DFT results

According to PET-MAD-S 1.6+D3(BJ) (machine-learned potential), YSc2GaN4 (yttrium scandium gallium nitride) [P2/m] has a bulk modulus B0 of 189 GPa.
According to LDA, TaVC2 (tantalum vanadium carbide) [R-3m] (remark: doubtful: it includes the strain energy of another functional's geometry) has an E_f of -0.6 eV atom⁻¹.
At the LAK level, Pb2SnTiO6 [P4mm] shows a cell volume per atom of 14 A^3/atom.
At the PBEsol level, Mn5Si3 [P63/mcm] (+1% uniaxial strain along [11-20]) shows a c of 4.533 angstrom, a density ρ of 6.755 g/cm³, an average nearest-neighbour interatomic distance of 2.288 angstrom, a minimum first-shell distance around Si of 2.287 angstrom, a longest Si bond length in the first coordination shell of 2.691 angstrom and an avg. transverse strain εT of -0.247 %. Measurements on unstrained Mn5Si3 (Mn5Si3 type, P63/mcm) find a density of 6.024 g/cm³. Measurements on unstrained Mn5Si3 (P63/mcm) find a = 6.912, c = 4.812 Å.
At the r2SCAN level, alumina (Al2O3) [R-3] ([0001] axis strained uniaxially by -1%) shows a conduction-band effective mass of 0.40 m_e.
At the revTPSS level, W3Sb7 (tungsten antimonide) [Im-3m] shows a DOS within ~0.4 eV of EF of 0.799 states/eV per atom.
At the PBEsol level, GaAlAs2 (gallium aluminum arsenide) [R3m] (-1.6% equibiaxial strain in (0001)) (remark: without LO-TO splitting) shows a highest phonon wavenumber at q = 0 (without LO–TO splitting) of 376 1/cm.
At the LDA level, CrNi4 [I4/m] shows a DOS within ~0.2 eV of EF of 1.223 states/eV per atom.